According to DD-PBE0 on HSE06 geometries, a substitutional Co dopant in Si (silicon) (charge -1, spin 1, about Cs symmetry, nucleus: Si with 1 Co at 2.31 Å and 3 Si at 2.34 to 2.35 Å, 2.31 Å from the atom with the most spin) has an atomic spin population (Voronoi partitioning) of 0.099 electrons.
At the DD-PBE0 on HSE06 geometries level, interstitial Li in monoclinic hafnium oxide [P21/c] (charge 0, spin 1/2, about C1 symmetry, nucleus: Hf with 7 O at 2.05 to 2.23 Å, 3.3 Å from the atom with the most spin) (remark: this charge is never the stable one) shows an atomic spin population (Voronoi partitioning) of 0.031 electrons.
At the PBEsol on HSE06 geometries level, a Sn atom occupying a Si lattice site in beta-silicon nitride (charge -1, spin 1/2, about Cs symmetry, nucleus: Si with 4 N at 1.68 to 1.76 Å, 3.07 Å from the atom with the most spin, mean of 2 alike) (remark: this charge is never the stable one) shows an atomic spin population (Voronoi partitioning) of 0.005 electrons.
According to r²SCAN on HSE06 geometries, a complex of a B atom occupying a Si lattice site and interstitial O in 4H-silicon carbide (4H polytype, charge 0, spin 1/2, on the hexagonal site of Si, about C1 symmetry, nucleus: Si with 4 C at 1.86 to 1.91 Å, 1.86 Å from the atom with the most spin) has an atomic spin population (Voronoi partitioning) of -0.005 electrons.